Calculated properties

Within r²SCAN, AlGa<sub>2</sub>Ti<sub>3</sub>(010) surface (space group Cmmm) (top layer TiGa, then TiAl) is found to have a displacement of surface gallium atoms away from the middle of the slab of 0.01 Å and a displacement of surface titanium atoms away from the middle of the slab of 0.00 Å.
In<sub>4</sub>Te<sub>3</sub>Se(010) surface (space group P2/c) (top layer In<sub>2</sub>Te<sub>2</sub>, then In<sub>2</sub>TeSe) was studied in r²SCAN+rVV10, where its surface formation energy equals 0.4 J/m².
A substitutional selenium impurity at the sulfur site (Se<sub>S</sub>) in Pd<sub>3</sub>P<sub>2</sub>S<sub>8</sub> (space group P-3m1) (site 6i at 0.18 0.82 0.19, in the growth that favours it most) was studied in r²SCAN+rVV10 with HSE06 band edges, where its energy of defect formation with the Fermi level at the gap centre equals 0.04 eV.
calcite-type AlBO<sub>3</sub>(01-18) surface (top layer O, then AlBO, from the bulk band edges) was studied in r²SCAN, where its valence band maximum below the vacuum level equals 8.0 eV.
Within r²SCAN, Ag<sub>2</sub>GeSeS<sub>2</sub>(100) surface (space group Cmc2<sub>1</sub>) (top layer Ag, then S) is found to have a displacement of surface silver atoms away from the middle of the slab of -0.65 Å.
Within HSE06, CaMgBr4 (space group C2/m) is found to have a theoretical monolayer energy gap of 5.83 eV.
As on Se's site in CuBSe2 (space group Pna21) (site 4a at 0.11 0.14 0.61, in the growth that favours it most) was studied in r²SCAN with HSE06 band edges, where its defect formation energy of the 0 charge state for E<sub>F</sub> at the valence band edge equals 1.44 eV and its defect formation energy of the -1 charge state for E<sub>F</sub> at the valence band edge equals 1.59 eV.
Within r²SCAN, a neutral As vacancy in zinc-blende GaAs (space group F-43m) (As-rich) is found to have an unrelaxed defect formation energy of 4.15 eV.
A vacancy on the aluminum sublattice (V<sub>Al</sub>) in Rh2O3(II)-type Al<sub>2</sub>O<sub>3</sub> was studied in r²SCAN with HSE06 band edges, where its PL band width W(300 K) for electron capture by the -2 state equals 0.82 eV.
Within r²SCAN, W<sub>2</sub>CuLaO<sub>8</sub>(010) surface (space group P-1) (top layer O, then O) is found to have a surface formation energy of 0.6 J/m².
Mg<sub>3</sub>Cu<sub>2</sub>Cl<sub>8</sub> (space group C2/m) was studied in r²SCAN+rVV10, where its formation energy from the elements equals -1.7 eV per atom.
A random mixed crystal of GeSSe (Se content 62.5%) (space group Pnma) was studied in HSE06, where its theoretical SOC-corrected band gap equals 1.45 eV and its theoretical band gap bowing parameter equals 0.07 eV.